m-hafnium dioxide, tungsten replacing hafnium (W_{Hf}), charge 0, spin 1, about C1 symmetry, nucleus: Hf with 7 O at 2.04 to 2.25 Å, 3.4 Å from the atom with the most spin by HSE (remark: hardly checked against measurements for such a metal; the isotropic part lacks core polarization) -> Hf-177 isotropic HFCC 6.03 MHz, ¹⁷⁷Hf anisotropic hyperfine parameter b (A∥ = a + 2b) 0.23 MHz
hafnium zirconate in Pc, carbon replacing oxygen (C_{O}), polar orthorhombic phase, Hf and Zr in alternate (001) planes, charge +1, spin 1/2, on the O site with 2 Hf and 2 Zr at a mean 2.19 Å, about C1 symmetry, nucleus: Hf with 6 O at 2.02 to 2.36 Å and 1 C at 2.53 Å, 2.53 Å from the atom with the most spin by DD-PBE0 on HSE06 geometries (remark: this charge is never the stable one; the isotropic part lacks core polarization) -> Hf-177 isotropic HFCC 28.3 MHz, ¹⁷⁷Hf anisotropic hyperfine parameter b (A∥ = a + 2b) 6.88 MHz
HfSiO4 in I41/amd, Si on Hf's site, charge -1, spin 1/2, about C1 symmetry, nucleus: Hf with 8 O at 2.07 to 2.27 Å, 6.85 Å from the atom with the most spin by HSE (remark: the isotropic part lacks core polarization) -> Hf-177 isotropic HFCC 2.26 MHz, ¹⁷⁷Hf anisotropic hyperfine parameter b (A∥ = a + 2b) 0.13 MHz